DFT results

Calculations on a (001)-oriented film of MoRu6 (~12 Å thick ({210} of the parent cubic lattice), outermost Ru replaced by Co) with N12 yield a DOS within ~0.2 eV of E_F of 1.260 states/eV per atom, an electron spin polarization in an energy window around E_F of -13.38 % and a max. atomic spin moment m_s of 1.101 μ_B.
With rev-vdW-DF2, we obtain for ZrMoWO8 (P3m1) a mean atomic volume of 16.3 Å3/atom.
With DFT-PBEsol, we obtain for the (001) face of ZrTaC2 (P4/nmm) (film 9.1 angstroms in thickness) an E_surf of 1.76 J m⁻².
Calculations on Sr4SbTe2Cl (I4/mmm) with DFT-HSE06 yield an a of 6.596 Å, a unit cell dimension c of 13.38 Å, a density of 4.351 g/cc, a mean nearest-neighbour (NN) spacing of 3.273 Å and a minimum nearest-neighbour distance of 3.230 Å.
Calculations on a substitutional boron impurity at the zinc site in wurtzite zinc selenide (site fraction 1/18) with EV93 yield a computed maximum gap around the Fermi energy of 1.842 eV and a computed electronic gap between occupied and empty levels of 0.000 eV. Measurements on undoped ZnSe (wurtzite, P63mc) find a band gap of 2.8 eV (300 K, direct).
With DFT-r2SCAN, we obtain for a substitutional chromium impurity at the niobium site in HfNb2AlC2 (P63/mmc) (8.33% Cr substitution) a DOS within ~0.4 eV of E_F of 0.303 states/eV per atom, an electron spin polarization in an energy window around E_F of 3.50 %, a net spin magnetic moment per cell of 2.589 μ_B and a max. atomic spin moment m_s of 2.326 μ_B.
With DFT-r2SCAN, we obtain for Nb2V3Al (R-3m) an a of 4.907 Å and a unit cell dimension c of 13.13 Å.
With DFT-r2SCAN, we obtain for the (100) face of SrPt2ZnGe (I-4m2) (film 8.7 angstroms in thickness) a computed band-gap energy of 0.00 eV.